According to r2SCAN+D3(BJ), a freestanding sheet of LiTlCl4 in #12 (3 layers) has an E_vac − E_VBM of 8.4 eV. At the DFT (PBEsol) level, MnFe4Ge3 in Im-3m shows a calculated E_g of 0.0 eV. According to mBJ, the Mg_{Al} defect (site 1 of 3) in Al7NAs6 in #146 (1 in 21) (remark: doubtful: the moment doesn't fit the electron count, so bands are partly filled on this k-mesh) has a M_tot per cell of 0.873 Bohr magnetons and a maximum site-projected spin moment of 0.062 Bohr magnetons. According to DFT (PBEsol), the Sr_{Zn} (q = 0) defect in SrPtZn in #129 (24-atom cell, from the pure elements) has an E_f of 1.0 eV. At the r2SCAN meta-GGA level, a sheet of Hf2Zr3Se4Te6 in Cm (2 layers) shows an average DOS within approximately ±0.2 eV of the Fermi level of 0.143 states/eV per atom. According to r2SCAN meta-GGA, Ge substituting for Sb in Ba2LaSbO6 in C2/m (1 in 4) has a substitution energy of 2.2 eV. According to HSE06 hybrid DFT, Li2CO3 in #194 has a formation energy of -1.8 eV per atom. Experiment gives Li2CO3 (C2/c) a formation enthalpy of -289.7 kcal/mol, or -2.094 eV/atom (298 K). According to DFT-LDA, the (11-20) surface of TiPo in P63/mmc (9.3 Å film) has a surface energy per unit area of 0.9 J/m^2. According to DFT (PBEsol), KScSeS in #12 has a hole conductivity effective mass (directional harmonic mean) of 0.399 mₑ, an arithmetic mean of the Voigt and Reuss shear moduli of 30.07 GPa, a Young's modulus E in the Hill approximation of 74.54 GPa, a maximum phonon frequency at Γ (simulation cell) of 306.4 cm^-1, a Poisson's ratio (Voigt–Reuss–Hill average) of 0.239 and a longitudinal wave velocity of the polycrystalline aggregate of 5.076 km/s. According to EAM (force field), Zr3TaW8 in #156 has an average volume per atom of 18 Å^3/atom. At the HSE06 hybrid DFT level, BeZnTe2 in #26 shows an a of 4.136 Å, a unit-cell edge length b of 7.213 Å, a cell parameter along the c axis of 6.840 Å, a density ρ of 5.364 g/cm3, an average distance from each atom to its closest neighbor of 2.496 Å and a smallest interatomic separation of 2.438 Å. According to r2SCAN meta-GGA, ordered Cu2Zn0.5Cd0.5SnS4 in #5 has an average volume per atom of 21 Å^3/atom. At the WC level, TaWSi in P-62m shows an average DOS within approximately ±0.4 eV of the Fermi level of 0.373 states/eV per atom. According to DFT (PBEsol), Fe2Pt3Al in #65 has a K_0 of 222 GPa. According to r2SCAN meta-GGA, the (10-10) surface of TaNiSi in P-62m (10.6 Å film) has an average DOS within approximately ±0.2 eV of the Fermi level of 0.679 states/eV per atom. At the PBEsol+DMFT level, the V_{Ni} (q = 0) defect in Pt4NiAu in #123 (24-atom cell) shows a largest long-lived d-shell local moment in the paramagnetic state of 0.316 Bohr magnetons and an instantaneous d-shell moment (maximum over sites) of 1.049 Bohr magnetons. At the PBEsol+DMFT level, Ir2Ni4GaSi in #115 shows a largest long-lived d-shell local moment in the paramagnetic state of 0.259 Bohr magnetons and an instantaneous d-shell moment (maximum over sites) of 1.038 Bohr magnetons. At the DFT (PBEsol) level, ordered KC2N2I0.5Br0.5 in #12 shows a formation energy of 0.1 eV per atom. At the MACE-MPA-0 (machine-learned potential) level, CoPt3Cu3Ni in #5 shows an average volume per atom of 13 Å^3/atom. According to HSE06 hybrid DFT, Ag3Zn2F8 in C2/m (remark: doubtful: it includes the strain energy of another functional's geometry) has a formation energy of -1.6 eV per atom. According to HSE06 hybrid DFT, a neutral F vacancy in TlCrF6 in R-3 (32-atom cell) has a calculated gap between the highest occupied and lowest unoccupied levels of 1.372 eV, a M_tot per cell of 11 Bohr magnetons and a maximum site-projected spin moment of 2.857 Bohr magnetons. According to SOGGA, a (11-20)-oriented surface of MgNi4P2 in #166 (5.6 Å film) (remark: doubtful: it includes the strain energy of another functional's geometry) has a surface energy per unit area of 1.7 J/m^2. According to vdW-DF2, Pt2AuCu5 in #139 has an average DOS within approximately ±0.4 eV of the Fermi level of 0.369 states/eV per atom. At the HSE06 hybrid DFT level, the Si_{i} (q = 0) defect in La2Pt4AlSi3 in #21 (30-atom cell) shows an average DOS within approximately ±0.4 eV of the Fermi level of 0.351 states/eV per atom. At the r2SCAN+D3(BJ) level, a freestanding sheet of CdHgAsBr in #51 (2 layers) shows a conduction band minimum below the vacuum level of 4.2 eV. At the PET-OMat-S (machine-learned potential) level, Ti2NbAl5 in #139 shows a min. optical phonon freq. at Γ (imag. as negative) of 153.5 cm^-1. At the HSE06 hybrid DFT level, the Pt_{Co} (q = 0) defect in CoPt4 in #139 (25-atom cell) shows an average DOS within approximately ±0.4 eV of the Fermi level of 0.623 states/eV per atom, a spin polarisation near the Fermi level of -23.92 % and a maximum site-projected spin moment of 2.413 Bohr magnetons. At the r2SCAN meta-GGA level, Ag2Cu4AsPS8 in #6 shows an electron effective mass m* of 0.25 mₑ. According to r2SCAN meta-GGA, the H_{i} (q = 0) defect in Cu3BiS4 in #121 (32-atom cell) has an average DOS within approximately ±0.4 eV of the Fermi level of 0.547 states/eV per atom. At the MS0 level, Sc2Hf2PdPt11 in #139 (remark: doubtful: it includes the strain energy of another functional's geometry) shows a mixing enthalpy with respect to P4/mmm ScHfPt6 and P4/mmm ScHfPd6 of -4.436 meV per atom. At the HSE06 hybrid DFT level, La2Cr4SiGe3C2 in I4mm shows a net magnetization of 0.6 μB/atom. At the vdW-DF3-opt2 level, a (001)-oriented surface of delta-Cr (12.9 Å film) shows an electron work function of 5.1 eV. In the lab, Cr (α, bcc, Im-3m) shows a work function of 4.5 eV.